Simulation summary

Crystal; Space group; Theory; Average of the 3 shortest interatomic distances from the As site [Å]
SrZnAs; C2/m, #12; HSE06 hybrid DFT; 2.664
BaSrGe4As4; P2/m; r²SCAN+rVV10; 2.617